DFT results

crystal, space group, case, method, result
SrCu3Ga2, Cmmm, -, DFT (r2SCAN), net spin moment 0.00 μ_B/atom
Ni4Ir, I4/m, (110) surface, DFT (r2SCAN), surface energy σ 2.54 J/m²
Sr4NiRe2O12, R-3m, -, DFT (r2SCAN), calculated bandgap 1.71 eV
Y3Rh4Ge13, Pm-3n, (210) surface, DFT (r2SCAN), surface energy σ 1.03 J/m²
YSe2S, Cmcm, -, HSE06+D3, calculated bandgap 0.00 eV
CaSc4O6, Cmcm, (130)-oriented surface, DFT (r2SCAN), vacuum work function 2.54 eV
Bi3In2Se7I, Pnma, -, AMSET (on r2SCAN's bands), μn in the cell 20.1 cm²/(V s); hole mobility in the cell 2.6 cm²/(V s)
Hf2Co, I4/mcm, -, PBEsol+DMFT at 600 K with a fixed double counting, "DMFT magnetic-ion character of the band-edge states (lesser of the two edge values, 0 if there is no gap or a broad band defines it) 0.00 %; mean long-time local moment on cobalt in dynamical mean-field theory 0.15 μB"
IrGe2, Fm-3m, (111)-oriented surface, DFT (r2SCAN), vacuum work function 4.77 eV
ZrNi2Al5, I4/mmm, "(116) surface, no spin", DFT (r2SCAN), surface energy σ 1.83 J/m²
Ag3Hf2F14, C2/m, (100)-oriented surface, DFT (r2SCAN), surface energy σ 0.37 J/m²
double perovskite La2MgGeO6, -, -, DFT (r2SCAN), mass density 6.66 g cm⁻³; energy relative to competing phases -22 meV per atom; energy of cohesion 6.17 eV per atom